{"formula": "W4MnCr7Ge2Si2", "sg": "Fmm2", "xc": "HSEsol", "calculated band-gap energy [eV]": 0.00}
{"formula": "RhTiAs", "sg": "#216", "case": "(110)-oriented surface, 4.1 Å film", "xc": "HSE06", "calculated band-gap energy [eV]": 0.95}
{"formula": "Mg2CdS2Se", "sg": "Cmc21", "case": "(100) surface, 6.2 Å film", "xc": "PBEsol", "calculated band-gap energy [eV]": 2.66}
{"formula": "ordered Sr₀.₅Ca₀.₅SnTe₂", "sg": "#10", "xc": "HSE06", "calculated band-gap energy [eV]": 1.58}
{"formula": "W₂TaTi", "sg": "#44", "case": "(010)-oriented surface, 4.5 Å film", "xc": "vdW-DF2", "calculated band-gap energy [eV]": 0.00}
{"formula": "NiAgO₂", "case": "(001) slab, about 7 Å thick (on the ordered crystal's own axes), with Cu for the outermost Ag", "xc": "r²SCAN", "calculated band-gap energy [eV]": 0.00}
{"formula": "BiSr₂F₂", "case": "(101) slab, about 8 Å thick (on the ordered crystal's own axes), with Cl for the outermost F", "xc": "LDA", "calculated band-gap energy [eV]": 0.00}
{"formula": "Zn₂Ba₂O₂SeTe", "sg": "#156", "xc": "r2SCAN+D3(BJ)-ATM", "calculated band-gap energy [eV]": 1.51}
{"formula": "La3Ga4", "sg": "Immm", "xc": "HSE06", "calculated band-gap energy [eV]": 0.00}
{"formula": "AlY₈", "sg": "#139", "xc": "SCAN+rVV10", "calculated band-gap energy [eV]": 0.00}
{"formula": "ordered CdSe₀.₄Te₀.₆", "sg": "#44", "xc": "HISS", "calculated band-gap energy [eV]": 1.64, "expt.": "CdSe0.4Te0.6 (alloy): band gap 1.32 eV (minimum of gap versus composition)"}
{"formula": "Ni₃PdGeSi", "sg": "#156", "case": "(112̄0)-oriented surface, 7.9 Å film", "xc": "vdW-DF-cx", "calculated band-gap energy [eV]": 0.00}